First-principles data

An O atom (neighbours Zn at 1.87 Å (which has 3 O), Zn at 1.92 Å (4 O), Zn at 1.92 Å (4 O)) in InGaZnO4 in a low-density amorphous state at 5.24 g/cm³ (non-defective cell, melt-quench realization 8, spectrum broadened by 1 eV, photon energies calibrated using the experimental ZnO peak) was studied in r2SCAN with half a core hole (remark: not checked against measurements; a learned potential made the glass), where its peak cross-section of the O K-edge absorption (1st of 3 peaks) equals 1.08 Mb, its peak cross-section of the O K-edge absorption (2nd of 3 peaks) equals 0.76 Mb and its peak cross-section of the O K-edge absorption (3rd of 3 peaks) equals 0.46 Mb.